Relaxed structures from a DFT study of these cases:
- an N vacancy with added H near the interface of pseudomorphic Al0.25Ga0.75N on GaN(0001)
- an N vacancy near the interface of pseudomorphic Al0.25Ga0.75N on GaN(0001)

They can include metastable forms and reference structures, such as a clean host or a free molecule. Learned potentials proposed many of the starting structures, and made any amorphous part.

A periodic cell (Al20Ga140HN159), relaxed in r2SCAN:
320
Lattice="12.7344 0 0 0 11.0283 0 0 0 25.7721" pbc="T T T"
N 6.428 1.8 0.588
N 0.024 1.825 0.713
N 3.208 1.827 0.653
N 9.589 1.842 0.711
N 1.603 4.582 0.707
N 4.792 4.574 0.699
N 7.973 4.579 0.703
N 11.162 4.578 0.714
N 0.013 7.339 0.665
N 3.197 7.341 0.71
N 6.377 7.331 0.665
N 9.568 7.326 0.718
N 1.608 10.097 0.706
N 4.79 10.092 0.702
N 11.153 10.092 0.716
N 7.969 10.046 0.781
Ga 1.626 0.909 1.334
Ga 4.817 0.917 1.284
Ga 7.986 0.896 1.319
Ga 6.388 3.631 1.296
Ga 3.199 3.656 1.327
Ga 1.601 6.423 1.335
Ga 4.792 6.412 1.332
Ga 7.963 6.416 1.337
Ga 11.168 6.418 1.343
Ga 0.019 9.17 1.336
Ga 3.198 9.18 1.343
Ga 11.173 0.9 1.358
Ga 0.019 3.661 1.351
Ga 9.565 3.674 1.353
Ga 6.358 9.152 1.359
Ga 9.584 9.154 1.381
N 1.611 0.907 3.289
N 4.797 0.911 3.257
N 7.976 0.904 3.279
N 11.16 0.904 3.305
N 0.013 3.663 3.301
N 3.195 3.661 3.283
N 6.38 3.651 3.264
N 9.564 3.665 3.302
N 1.602 6.422 3.291
N 4.789 6.417 3.288
N 7.967 6.419 3.293
N 11.159 6.419 3.297
N 0.014 9.175 3.292
N 3.197 9.178 3.295
N 6.372 9.169 3.307
N 9.57 9.17 3.32
Ga 0.02 1.825 3.934
Ga 3.206 1.824 3.917
Ga 6.383 1.822 3.918
Ga 9.563 1.824 3.93
Ga 1.607 4.583 3.928
Ga 4.791 4.575 3.913
Ga 7.963 4.577 3.923
Ga 11.157 4.582 3.937
Ga 0.014 7.339 3.935
Ga 3.197 7.338 3.926
Ga 6.375 7.333 3.938
Ga 9.562 7.329 3.939
Ga 1.605 10.097 3.928
Ga 4.785 10.105 3.923
Ga 7.969 10.095 3.926
Ga 11.162 10.094 3.942
N 0.011 1.828 5.887
N 3.196 1.826 5.875
N 6.377 1.826 5.875
N 9.559 1.826 5.884
N 1.602 4.585 5.883
N 4.786 4.582 5.873
N 7.964 4.582 5.879
N 11.152 4.584 5.889
N 0.009 7.342 5.888
N 3.193 7.342 5.881
N 6.375 7.34 5.889
N 9.558 7.338 5.891
N 1.6 10.099 5.883
N 4.783 10.103 5.879
N 7.967 10.099 5.882
N 11.153 10.098 5.893
Ga 1.603 0.909 6.519
Ga 4.785 0.91 6.519
Ga 7.966 0.908 6.519
Ga 11.152 0.91 6.523
Ga 0.01 3.666 6.524
Ga 3.194 3.665 6.514
Ga 6.374 3.664 6.518
Ga 9.556 3.666 6.519
Ga 1.601 6.423 6.521
Ga 4.782 6.419 6.518
Ga 7.965 6.419 6.523
Ga 11.151 6.422 6.526
Ga 0.01 9.18 6.526
Ga 3.192 9.181 6.519
Ga 6.373 9.181 6.518
Ga 9.557 9.179 6.523
N 1.596 0.912 8.473
N 4.779 0.912 8.473
N 7.962 0.912 8.473
N 11.146 0.912 8.476
N 0.004 3.669 8.479
N 3.187 3.669 8.47
N 6.37 3.668 8.475
N 9.553 3.669 8.474
N 1.595 6.426 8.475
N 4.778 6.425 8.473
N 7.962 6.425 8.476
N 11.146 6.426 8.479
N 0.004 9.183 8.478
N 3.187 9.183 8.476
N 6.37 9.184 8.472
N 9.553 9.183 8.479
Ga 0.004 1.83 9.113
Ga 3.187 1.832 9.109
Ga 6.37 1.83 9.113
Ga 9.553 1.831 9.111
Ga 1.597 4.589 9.112
Ga 4.777 4.588 9.111
Ga 7.962 4.588 9.114
Ga 11.144 4.589 9.114
Ga 0.003 7.345 9.114
Ga 3.187 7.344 9.112
Ga 6.369 7.345 9.109
Ga 9.553 7.344 9.115
Ga 1.595 10.104 9.114
Ga 4.78 10.103 9.111
Ga 7.96 10.103 9.113
Ga 11.146 10.103 9.114
N 3.182 1.835 11.062
N 6.365 1.832 11.068
N 9.549 1.835 11.063
N 12.732 1.832 11.068
N 1.592 4.593 11.068
N 4.771 4.593 11.067
N 7.96 4.593 11.069
N 11.138 4.593 11.069
N 3.182 7.346 11.067
N 6.366 7.349 11.061
N 9.549 7.346 11.07
N 12.732 7.349 11.066
N 1.587 10.107 11.069
N 4.776 10.107 11.067
N 7.955 10.107 11.068
N 11.143 10.107 11.069
Ga 1.59 0.917 11.707
Ga 4.771 0.917 11.707
Ga 7.958 0.917 11.708
Ga 11.138 0.916 11.709
Ga 3.181 3.672 11.706
Ga 6.365 3.673 11.696
Ga 9.549 3.671 11.708
Ga 12.731 3.673 11.697
Ga 1.588 6.431 11.708
Ga 4.775 6.432 11.706
Ga 7.955 6.432 11.709
Ga 11.141 6.431 11.71
Ga 3.181 9.187 11.696
Ga 6.365 9.185 11.706
Ga 9.549 9.187 11.699
Ga 12.731 9.186 11.71
N 6.361 3.678 13.643
N 12.725 3.676 13.644
N 3.176 9.191 13.642
N 9.544 9.191 13.645
N 1.613 0.937 13.666
N 4.737 0.937 13.666
N 7.983 0.937 13.667
N 11.103 0.936 13.668
N 3.175 3.642 13.664
N 9.544 3.64 13.667
N 1.553 6.452 13.667
N 4.801 6.454 13.665
N 7.922 6.453 13.668
N 11.166 6.451 13.67
N 6.362 9.155 13.665
N 12.726 9.155 13.669
Al 3.174 1.839 14.267
Ga 6.359 1.839 14.282
Al 9.543 1.839 14.273
Ga 12.724 1.838 14.287
Ga 1.583 4.596 14.283
Ga 4.767 4.598 14.279
Ga 7.954 4.597 14.283
Ga 11.134 4.595 14.287
Ga 3.176 7.353 14.283
Al 6.361 7.355 14.272
Ga 9.544 7.355 14.289
Al 12.726 7.353 14.273
Ga 1.584 10.109 14.283
Ga 4.769 10.107 14.282
Ga 7.952 10.11 14.286
Ga 11.133 10.11 14.29
N 3.167 1.843 16.158
N 9.538 1.841 16.166
N 6.353 1.879 16.237
N 12.717 1.876 16.243
N 1.546 4.581 16.238
N 4.792 4.586 16.233
N 7.921 4.583 16.238
N 11.159 4.58 16.244
N 3.172 7.392 16.238
N 6.359 7.36 16.166
N 9.541 7.396 16.247
N 12.722 7.355 16.167
N 1.611 10.094 16.239
N 4.736 10.09 16.237
N 7.98 10.097 16.241
N 11.098 10.096 16.249
Ga 1.582 0.925 16.841
Ga 4.751 0.924 16.832
Ga 7.952 0.927 16.846
Ga 3.171 3.674 16.837
Al 6.355 3.687 16.828
Al 12.72 3.68 16.842
Ga 1.575 6.44 16.844
Ga 4.772 6.446 16.843
Ga 7.942 6.442 16.847
Ga 11.137 6.439 16.849
Al 3.172 9.194 16.839
Ga 12.722 9.187 16.847
Ga 11.117 0.928 16.857
Ga 9.538 3.668 16.853
Ga 6.361 9.191 16.853
Al 9.535 9.198 16.854
N 6.351 3.701 18.712
N 12.717 3.681 18.733
N 3.17 9.197 18.73
N 1.601 0.942 18.796
N 4.711 0.939 18.78
N 11.079 0.946 18.819
N 7.965 0.951 18.799
N 3.167 3.647 18.792
N 9.533 3.633 18.813
N 1.546 6.458 18.8
N 4.799 6.47 18.798
N 7.913 6.461 18.803
N 11.161 6.455 18.806
N 6.364 9.168 18.814
N 9.528 9.205 18.75
N 12.719 9.156 18.805
Al 3.16 1.846 19.391
Al 9.511 1.835 19.439
Ga 12.713 1.849 19.406
Ga 6.331 1.864 19.368
Ga 1.57 4.597 19.403
Ga 4.763 4.607 19.393
Ga 7.939 4.599 19.403
Ga 11.13 4.592 19.412
Ga 3.171 7.367 19.404
Al 6.359 7.366 19.411
Ga 9.537 7.367 19.409
Al 12.721 7.355 19.407
Ga 1.585 10.111 19.405
Ga 4.758 10.113 19.402
Ga 7.95 10.14 19.446
Ga 11.123 10.11 19.415
N 9.489 1.822 21.344
N 3.144 1.85 21.276
N 6.272 1.935 21.286
N 4.777 4.61 21.347
N 6.365 7.371 21.304
N 12.724 7.352 21.296
N 12.709 1.878 21.362
N 1.54 4.582 21.36
N 7.917 4.584 21.361
N 11.156 4.571 21.372
N 3.17 7.401 21.361
N 9.541 7.397 21.364
N 1.616 10.094 21.364
N 4.738 10.094 21.361
N 7.982 10.15 21.423
N 11.103 10.091 21.373
Ga 4.729 0.935 21.937
Al 6.332 3.711 21.937
Ga 1.578 0.926 21.962
Ga 11.111 0.923 21.966
Ga 3.169 3.678 21.956
Ga 9.53 3.656 21.977
Al 12.722 3.675 21.968
Ga 1.579 6.44 21.966
Ga 7.947 6.441 21.97
Ga 11.14 6.435 21.965
Ga 4.771 6.458 21.966
Al 3.18 9.197 21.968
Ga 6.374 9.207 21.979
Al 9.542 9.199 21.975
Ga 12.729 9.182 21.971
Ga 7.811 1.02 22.106
N 6.347 3.714 23.827
N 1.648 0.93 23.919
N 4.719 0.934 23.892
N 11.177 0.922 23.921
N 3.183 3.638 23.914
N 9.55 3.583 23.943
N 0.012 3.664 23.863
N 1.569 6.449 23.924
N 7.936 6.434 23.93
N 11.2 6.415 23.924
N 4.816 6.467 23.923
N 0.02 9.135 23.928
N 9.612 9.104 23.861
N 3.205 9.188 23.861
N 6.417 9.168 23.947
Ga 6.447 1.803 24.308
Ga 0.049 1.835 24.53
Al 3.198 1.84 24.526
Ga 1.596 4.591 24.526
Ga 4.776 4.595 24.518
Ga 7.947 4.565 24.522
Ga 11.163 4.567 24.535
Al 0.014 7.338 24.538
Al 6.379 7.339 24.541
Ga 9.581 7.292 24.536
Ga 3.192 7.359 24.529
Ga 1.615 10.1 24.524
Ga 4.792 10.119 24.522
Ga 11.162 10.087 24.534
H 8.82 0.371 24.575
Al 9.695 1.821 24.617
Ga 8.064 9.941 24.634

A periodic cell (Al20Ga140HN159, charge +2), relaxed in r2SCAN:
320
Lattice="12.7344 0 0 0 11.0283 0 0 0 25.7721" pbc="T T T"
N 3.187 1.834 0.657
N 6.372 1.836 0.707
N 9.549 1.835 0.664
N 12.732 1.837 0.702
N 1.591 4.59 0.703
N 4.78 4.59 0.702
N 7.958 4.595 0.708
N 11.142 4.591 0.702
N 0 7.349 0.659
N 3.184 7.35 0.703
N 6.368 7.354 0.657
N 9.55 7.356 0.703
N 1.594 10.106 0.704
N 4.773 10.106 0.709
N 7.961 10.112 0.707
N 11.143 10.107 0.708
Ga 1.597 0.916 1.345
Ga 3.181 3.668 1.344
Ga 1.586 6.432 1.342
Ga 4.776 6.436 1.345
Ga 7.954 6.441 1.349
Ga 11.153 6.435 1.346
Ga 0.007 9.177 1.346
Ga 4.752 0.908 1.361
Ga 7.969 0.923 1.353
Ga 11.154 0.911 1.359
Ga 0.003 3.675 1.356
Ga 6.369 3.696 1.372
Ga 9.552 3.686 1.359
Ga 3.176 9.182 1.357
Ga 6.348 9.174 1.361
Ga 9.572 9.181 1.372
N 1.594 0.918 3.289
N 4.775 0.918 3.294
N 7.96 0.918 3.285
N 11.14 0.918 3.294
N -0.001 3.674 3.296
N 3.185 3.671 3.288
N 6.368 3.673 3.301
N 9.55 3.671 3.294
N 1.59 6.432 3.288
N 4.779 6.432 3.289
N 7.957 6.433 3.291
N 11.143 6.432 3.289
N 0 9.186 3.29
N 3.184 9.188 3.298
N 6.369 9.187 3.294
N 9.55 9.189 3.301
Ga 0.003 1.837 3.942
Ga 3.181 1.838 3.945
Ga 6.367 1.835 3.946
Ga 9.552 1.837 3.948
Ga 1.593 4.594 3.938
Ga 4.771 4.595 3.942
Ga 7.961 4.596 3.946
Ga 11.145 4.595 3.942
Ga 0.002 7.349 3.942
Ga 3.182 7.348 3.939
Ga 6.367 7.347 3.947
Ga 9.552 7.347 3.944
Ga 1.591 10.107 3.94
Ga 4.773 10.106 3.946
Ga 7.959 10.107 3.946
Ga 11.147 10.106 3.945
N 0 1.835 5.886
N 3.184 1.836 5.888
N 6.368 1.835 5.887
N 9.55 1.835 5.889
N 1.593 4.593 5.885
N 4.776 4.593 5.886
N 7.96 4.593 5.888
N 11.142 4.593 5.887
N 0 7.35 5.887
N 3.184 7.349 5.885
N 6.368 7.35 5.889
N 9.551 7.35 5.888
N 1.592 10.107 5.886
N 4.776 10.107 5.888
N 7.959 10.108 5.888
N 11.143 10.107 5.888
Ga 1.591 0.916 6.532
Ga 4.775 0.917 6.533
Ga 7.959 0.917 6.535
Ga 11.144 0.917 6.533
Ga 0.001 3.674 6.531
Ga 3.183 3.675 6.531
Ga 6.367 3.674 6.533
Ga 9.551 3.675 6.533
Ga 1.592 6.43 6.53
Ga 4.774 6.431 6.532
Ga 7.96 6.431 6.534
Ga 11.143 6.431 6.532
Ga 0.001 9.188 6.531
Ga 3.183 9.187 6.531
Ga 6.367 9.188 6.534
Ga 9.551 9.188 6.534
N 1.592 0.917 8.479
N 4.776 0.917 8.48
N 7.959 0.917 8.482
N 11.142 0.917 8.48
N 0 3.674 8.481
N 3.184 3.674 8.479
N 6.367 3.673 8.483
N 9.55 3.674 8.481
N 1.592 6.431 8.478
N 4.775 6.431 8.48
N 7.959 6.431 8.481
N 11.142 6.431 8.48
N 0 9.188 8.479
N 3.184 9.188 8.482
N 6.367 9.188 8.481
N 9.55 9.188 8.483
Ga 0 1.835 9.12
Ga 3.184 1.836 9.117
Ga 6.367 1.834 9.122
Ga 9.551 1.836 9.12
Ga 1.593 4.594 9.119
Ga 4.774 4.593 9.12
Ga 7.96 4.593 9.121
Ga 11.142 4.593 9.12
Ga 0 7.35 9.117
Ga 3.183 7.348 9.119
Ga 6.367 7.35 9.118
Ga 9.551 7.349 9.121
Ga 1.591 10.107 9.119
Ga 4.776 10.107 9.121
Ga 7.958 10.108 9.122
Ga 11.144 10.108 9.121
N 0 1.833 11.073
N 3.184 1.835 11.069
N 6.368 1.833 11.076
N 9.55 1.835 11.071
N 1.594 4.594 11.072
N 4.774 4.594 11.074
N 7.961 4.593 11.075
N 11.14 4.594 11.074
N 0 7.35 11.067
N 3.184 7.347 11.072
N 9.551 7.348 11.074
N 6.367 7.35 11.069
N 1.59 10.108 11.072
N 4.778 10.108 11.075
N 7.957 10.109 11.076
N 11.145 10.108 11.075
Ga 1.593 0.917 11.708
Ga 4.774 0.918 11.71
Ga 7.961 0.918 11.712
Ga 11.141 0.918 11.71
Ga 0 3.674 11.697
Ga 3.183 3.672 11.708
Ga 6.367 3.674 11.7
Ga 9.551 3.672 11.711
Ga 1.59 6.431 11.708
Ga 4.776 6.432 11.708
Ga 7.957 6.432 11.709
Ga 11.145 6.432 11.708
Ga 0 9.186 11.708
Ga 3.183 9.187 11.697
Ga 6.367 9.186 11.71
Ga 9.551 9.188 11.7
N 0 3.674 13.646
N 3.183 9.187 13.646
N 1.623 0.934 13.67
N 4.745 0.935 13.674
N 7.99 0.934 13.678
N 11.111 0.935 13.674
N 3.183 3.638 13.67
N 9.551 3.637 13.674
N 6.367 3.673 13.651
N 1.561 6.448 13.67
N 4.806 6.449 13.67
N 7.928 6.448 13.671
N 11.174 6.449 13.67
N 0 9.152 13.67
N 6.368 9.152 13.675
N 9.55 9.188 13.651
Ga 0.001 1.837 14.277
Al 3.182 1.837 14.266
Ga 6.367 1.836 14.282
Al 9.551 1.836 14.271
Ga 1.591 4.593 14.278
Ga 4.773 4.593 14.278
Ga 7.959 4.593 14.278
Ga 11.144 4.593 14.277
Al 0.001 7.35 14.267
Ga 3.183 7.349 14.278
Al 6.367 7.348 14.266
Ga 9.551 7.348 14.278
Ga 1.591 10.107 14.278
Ga 4.773 10.106 14.276
Ga 7.959 10.107 14.282
Ga 11.144 10.106 14.277
N 3.182 1.837 16.166
N 9.55 1.835 16.177
N 0.001 1.872 16.241
N 1.561 4.575 16.241
N 4.804 4.575 16.241
N 7.928 4.576 16.242
N 11.175 4.576 16.241
N 0.001 7.349 16.166
N 6.366 7.348 16.166
N 3.183 7.385 16.241
N 9.551 7.384 16.241
N 1.622 10.089 16.241
N 4.742 10.088 16.241
N 11.113 10.088 16.241
N 6.368 1.871 16.254
N 7.989 10.09 16.254
Ga 1.597 0.919 16.833
Ga 4.761 0.917 16.825
Ga 7.965 0.92 16.834
Ga 11.144 0.917 16.828
Al 0.001 3.674 16.831
Ga 3.181 3.668 16.834
Al 6.365 3.681 16.825
Ga 9.553 3.674 16.828
Ga 1.586 6.433 16.834
Ga 4.777 6.434 16.833
Ga 7.954 6.436 16.833
Ga 11.151 6.434 16.833
Ga 0.002 9.179 16.833
Al 3.18 9.186 16.83
Ga 6.36 9.176 16.825
Al 9.557 9.184 16.825
N 0.001 3.673 18.731
N 6.365 3.684 18.729
N 3.181 9.187 18.729
N 9.558 9.181 18.729
N 1.624 0.934 18.799
N 4.733 0.932 18.798
N 7.992 0.936 18.84
N 11.117 0.933 18.798
N 3.182 3.635 18.8
N 9.553 3.644 18.798
N 1.558 6.449 18.799
N 4.805 6.45 18.8
N 7.926 6.451 18.801
N 11.178 6.45 18.8
N 0.001 9.149 18.799
N 6.359 9.143 18.798
Ga 6.335 1.859 19.344
Ga 7.963 10.067 19.344
Ga 0.007 1.844 19.391
Al 3.175 1.838 19.392
Al 9.579 1.852 19.359
Ga 1.586 4.592 19.394
Ga 4.771 4.595 19.392
Ga 7.955 4.595 19.389
Ga 11.156 4.594 19.391
Al 0.003 7.35 19.393
Al 6.363 7.342 19.392
Ga 9.555 7.347 19.392
Ga 3.179 7.355 19.393
Ga 1.596 10.103 19.392
Ga 4.761 10.099 19.388
Ga 11.145 10.101 19.389
N 3.183 1.835 21.29
N 9.566 1.845 21.29
N 0.001 7.35 21.289
N 6.367 7.349 21.291
N 6.354 1.878 21.362
N 12.733 1.873 21.36
N 1.558 4.572 21.36
N 4.809 4.571 21.361
N 7.926 4.574 21.36
N 11.175 4.573 21.36
N 3.183 7.387 21.359
N 9.55 7.39 21.362
N 1.624 10.087 21.359
N 4.741 10.087 21.36
N 7.989 10.074 21.362
N 11.109 10.088 21.359
Ga 7.957 0.916 21.594
Ga 4.75 0.91 21.946
Ga 6.348 9.171 21.947
Ga 1.596 0.916 21.953
Ga 11.155 0.909 21.952
Al 0.002 3.675 21.959
Ga 3.179 3.668 21.957
Al 6.367 3.688 21.951
Ga 9.552 3.688 21.952
Ga 1.585 6.433 21.958
Ga 4.774 6.434 21.952
Ga 7.953 6.438 21.956
Ga 11.154 6.436 21.952
Ga 0.005 9.176 21.957
Al 3.177 9.183 21.959
Al 9.565 9.183 21.951
N 1.624 0.93 23.914
N 4.741 0.929 23.913
N 11.102 0.929 23.914
N 3.185 3.63 23.919
N 9.543 3.634 23.914
N 6.378 3.674 23.853
N 12.732 3.672 23.856
N 1.556 6.45 23.918
N 4.807 6.452 23.913
N 7.924 6.452 23.92
N 11.179 6.454 23.914
N 12.732 9.148 23.918
N 3.186 9.189 23.856
N 6.362 9.152 23.914
N 9.555 9.198 23.852
H 8.025 0.95 24.053
Ga 0.022 1.845 24.531
Al 3.157 1.839 24.538
Ga 1.587 4.595 24.529
Ga 4.753 4.612 24.531
Ga 7.96 4.602 24.542
Ga 11.167 4.607 24.531
Al 6.356 7.327 24.539
Ga 9.562 7.328 24.533
Al 0.005 7.351 24.537
Ga 3.175 7.355 24.529
Ga 1.594 10.099 24.53
Ga 4.755 10.095 24.544
Ga 11.156 10.101 24.541
Ga 6.19 1.945 24.6
Al 9.697 1.92 24.597
Ga 7.966 9.905 24.599

A periodic cell (Al20Ga140HN159), relaxed in r2SCAN:
320
Lattice="12.7344 0 0 0 11.0283 0 0 0 25.7721" pbc="T T T"
N 9.518 1.823 0.61
N 3.161 1.824 0.675
N 12.715 1.836 0.709
N 1.581 4.585 0.712
N 4.767 4.572 0.715
N 7.943 4.581 0.713
N 11.134 4.591 0.708
N 3.17 7.337 0.713
N 6.347 7.331 0.676
N 9.533 7.349 0.712
N 12.72 7.348 0.667
N 1.573 10.099 0.712
N 4.748 10.09 0.72
N 11.118 10.102 0.711
N 6.33 1.825 0.778
N 7.93 10.078 0.78
Ga 1.577 0.911 1.342
Ga 7.934 0.901 1.349
Ga 11.118 0.912 1.328
Ga 3.172 3.656 1.342
Ga 9.535 3.665 1.328
Ga 12.723 3.672 1.348
Ga 1.571 6.427 1.338
Ga 4.764 6.413 1.339
Ga 7.939 6.425 1.339
Ga 11.13 6.435 1.335
Ga 12.713 9.18 1.337
Ga 4.738 0.9 1.362
Ga 6.353 3.659 1.357
Ga 3.16 9.174 1.352
Ga 6.334 9.159 1.362
Ga 9.527 9.18 1.356
N 1.576 0.911 3.296
N 4.752 0.904 3.315
N 7.954 0.914 3.305
N 11.123 0.916 3.283
N 3.17 3.664 3.298
N 6.356 3.67 3.312
N 9.54 3.661 3.283
N 12.722 3.669 3.299
N 1.575 6.425 3.294
N 4.761 6.421 3.297
N 7.946 6.424 3.296
N 11.13 6.427 3.291
N 3.164 9.178 3.304
N 6.344 9.173 3.315
N 9.541 9.18 3.31
N 12.718 9.182 3.293
Ga 3.166 1.829 3.942
Ga 6.353 1.828 3.932
Ga 9.538 1.831 3.94
Ga 12.718 1.83 3.928
Ga 1.581 4.588 3.932
Ga 4.762 4.585 3.936
Ga 7.949 4.586 3.931
Ga 11.13 4.588 3.926
Ga 3.17 7.34 3.933
Ga 6.353 7.337 3.941
Ga 9.538 7.343 3.934
Ga 12.72 7.345 3.933
Ga 1.575 10.1 3.933
Ga 4.756 10.095 3.945
Ga 7.944 10.099 3.931
Ga 11.129 10.104 3.931
N 3.171 1.832 5.895
N 6.357 1.83 5.889
N 9.543 1.833 5.891
N 12.723 1.832 5.884
N 1.582 4.589 5.887
N 4.765 4.588 5.891
N 7.953 4.588 5.887
N 11.133 4.589 5.883
N 3.174 7.344 5.889
N 6.358 7.342 5.894
N 9.542 7.345 5.889
N 12.725 7.347 5.887
N 1.581 10.103 5.888
N 4.763 10.101 5.898
N 7.948 10.102 5.889
N 11.134 10.106 5.886
Ga 1.58 0.912 6.524
Ga 4.766 0.912 6.525
Ga 7.949 0.912 6.523
Ga 11.134 0.913 6.525
Ga 3.174 3.671 6.526
Ga 6.359 3.669 6.523
Ga 9.543 3.671 6.525
Ga 12.725 3.67 6.521
Ga 1.582 6.427 6.523
Ga 4.765 6.425 6.527
Ga 7.951 6.425 6.525
Ga 11.133 6.427 6.522
Ga 3.172 9.182 6.527
Ga 6.358 9.182 6.525
Ga 9.541 9.185 6.522
Ga 12.724 9.185 6.523
N 1.586 0.915 8.479
N 4.77 0.915 8.48
N 7.954 0.915 8.478
N 11.138 0.915 8.479
N 3.178 3.673 8.48
N 6.363 3.672 8.481
N 9.546 3.673 8.479
N 12.729 3.672 8.479
N 1.587 6.429 8.477
N 4.769 6.429 8.48
N 7.954 6.429 8.479
N 11.138 6.429 8.477
N 3.177 9.186 8.483
N 6.362 9.186 8.48
N 9.546 9.187 8.479
N 12.729 9.187 8.477
Ga 3.179 1.835 9.113
Ga 6.363 1.833 9.114
Ga 9.546 1.835 9.112
Ga 12.73 1.834 9.115
Ga 1.588 4.593 9.114
Ga 4.77 4.592 9.115
Ga 7.956 4.592 9.115
Ga 11.137 4.593 9.114
Ga 3.178 7.347 9.117
Ga 6.362 7.348 9.113
Ga 9.546 7.348 9.113
Ga 12.73 7.349 9.111
Ga 1.585 10.106 9.115
Ga 4.772 10.106 9.115
Ga 7.953 10.106 9.114
Ga 11.139 10.106 9.114
N 0.001 1.835 11.07
N 3.184 1.837 11.065
N 6.367 1.834 11.071
N 9.551 1.837 11.065
N 1.595 4.596 11.069
N 4.773 4.596 11.071
N 7.961 4.596 11.071
N 11.14 4.596 11.07
N 3.183 7.348 11.072
N 9.55 7.349 11.069
N 0 7.351 11.064
N 6.366 7.351 11.066
N 1.589 10.11 11.07
N 4.777 10.109 11.071
N 7.956 10.11 11.07
N 11.145 10.11 11.07
Ga 1.595 0.919 11.707
Ga 4.774 0.919 11.708
Ga 7.96 0.919 11.707
Ga 11.142 0.919 11.707
Ga 0.001 3.676 11.695
Ga 3.184 3.674 11.708
Ga 6.367 3.675 11.696
Ga 9.551 3.674 11.707
Ga 1.59 6.433 11.709
Ga 4.777 6.433 11.71
Ga 7.957 6.434 11.707
Ga 11.144 6.435 11.706
Ga 0.001 9.187 11.707
Ga 3.183 9.189 11.698
Ga 6.367 9.188 11.709
Ga 9.55 9.189 11.695
N 0.006 3.68 13.641
N 6.37 3.678 13.643
N 3.187 9.191 13.645
N 9.553 9.192 13.642
N 1.63 0.938 13.666
N 4.749 0.938 13.668
N 7.994 0.939 13.668
N 11.117 0.939 13.666
N 3.188 3.642 13.668
N 9.555 3.644 13.667
N 1.565 6.453 13.668
N 4.81 6.453 13.669
N 7.931 6.455 13.666
N 11.178 6.456 13.665
N 0.005 9.156 13.666
N 6.37 9.156 13.669
Ga 0.009 1.842 14.276
Al 3.189 1.841 14.271
Ga 6.371 1.841 14.282
Al 9.557 1.841 14.267
Ga 1.598 4.598 14.284
Ga 4.779 4.597 14.285
Ga 7.96 4.6 14.278
Ga 11.15 4.601 14.277
Al 0.005 7.355 14.271
Ga 3.188 7.354 14.286
Al 6.371 7.354 14.273
Ga 9.554 7.355 14.283
Ga 1.597 10.111 14.284
Ga 4.779 10.111 14.285
Ga 7.963 10.111 14.282
Ga 11.147 10.108 14.277
N 3.195 1.843 16.165
N 9.562 1.845 16.162
N 0.016 1.882 16.23
N 6.375 1.879 16.239
N 1.573 4.582 16.24
N 4.814 4.581 16.241
N 7.931 4.586 16.233
N 11.188 4.589 16.231
N 0.009 7.357 16.165
N 3.192 7.391 16.243
N 6.373 7.356 16.168
N 9.556 7.393 16.239
N 1.631 10.095 16.24
N 4.751 10.094 16.242
N 7.996 10.095 16.239
N 11.119 10.09 16.231
Ga 1.61 0.927 16.842
Ga 4.778 0.925 16.843
Ga 7.974 0.928 16.833
Ga 11.158 0.922 16.819
Al 0.011 3.683 16.835
Ga 3.194 3.673 16.847
Al 6.375 3.682 16.838
Ga 9.561 3.689 16.82
Ga 1.593 6.441 16.846
Ga 4.788 6.439 16.85
Ga 7.959 6.443 16.848
Ga 11.156 6.447 16.844
Ga 0.008 9.188 16.844
Al 3.19 9.193 16.843
Ga 6.373 9.187 16.845
Al 9.558 9.195 16.837
N 0.013 3.686 18.726
N 6.38 3.68 18.731
N 3.191 9.191 18.735
N 9.556 9.2 18.731
N 1.644 0.943 18.798
N 4.758 0.94 18.801
N 11.146 0.936 18.766
N 8.014 0.95 18.794
N 3.198 3.642 18.805
N 9.566 3.673 18.767
N 1.566 6.458 18.803
N 4.818 6.452 18.808
N 7.934 6.46 18.806
N 11.182 6.471 18.802
N 0.007 9.16 18.801
N 6.376 9.158 18.805
Al 9.602 1.869 19.319
Al 3.2 1.842 19.407
Ga 6.378 1.85 19.392
Ga 0.022 1.853 19.396
Ga 1.6 4.597 19.408
Ga 4.797 4.591 19.42
Ga 7.964 4.598 19.406
Ga 11.164 4.611 19.398
Al 0.009 7.362 19.407
Ga 3.193 7.359 19.412
Al 6.374 7.356 19.413
Ga 9.555 7.372 19.417
Ga 1.605 10.111 19.407
Ga 4.775 10.107 19.413
Ga 7.971 10.113 19.395
Ga 11.143 10.114 19.403
N 9.657 1.903 21.172
N 3.208 1.837 21.293
N 0.006 7.367 21.296
N 6.373 7.357 21.299
N 0.033 1.891 21.354
N 6.4 1.858 21.368
N 1.578 4.581 21.365
N 4.837 4.558 21.381
N 7.936 4.573 21.368
N 11.2 4.61 21.356
N 3.194 7.381 21.369
N 9.543 7.419 21.381
N 1.626 10.093 21.365
N 4.739 10.085 21.366
N 7.987 10.129 21.372
N 11.102 10.104 21.365
Ga 8.074 0.988 21.784
Ga 11.169 0.942 21.939
Ga 9.583 3.694 21.941
Ga 1.618 0.926 21.969
Ga 4.781 0.909 21.987
Al 6.393 3.645 22.003
Al 0.015 3.691 21.965
Ga 3.198 3.663 21.976
Ga 1.588 6.44 21.973
Ga 4.793 6.424 21.981
Ga 7.952 6.438 21.979
Ga 11.149 6.467 21.972
Al 3.179 9.181 21.974
Ga 6.359 9.187 21.991
Al 9.531 9.225 22.001
Ga 12.729 9.195 21.972
H 8.618 1.346 23.307
N 1.617 0.931 23.925
N 4.67 0.894 23.927
N 11.147 0.947 23.903
N 6.409 3.533 23.895
N 3.179 3.616 23.93
N -0.001 3.69 23.86
N 9.585 3.688 23.906
N 1.537 6.449 23.928
N 4.803 6.389 23.936
N 7.907 6.432 23.933
N 11.149 6.503 23.928
N 6.292 9.087 23.93
N 3.14 9.154 23.864
N 12.697 9.161 23.928
N 9.442 9.285 23.893
Al 3.167 1.823 24.549
Ga 0.022 1.854 24.529
Al 9.688 1.929 24.506
Ga 4.807 4.513 24.536
Ga 1.594 4.592 24.532
Ga 7.945 4.561 24.534
Ga 11.162 4.646 24.529
Ga 3.177 7.322 24.532
Al 6.343 7.315 24.55
Ga 9.499 7.409 24.533
Al 12.72 7.367 24.541
Ga 1.569 10.098 24.531
Ga 4.719 10.069 24.534
Ga 11.091 10.116 24.531
Ga 6.396 1.581 24.595
Ga 7.749 10.249 24.595
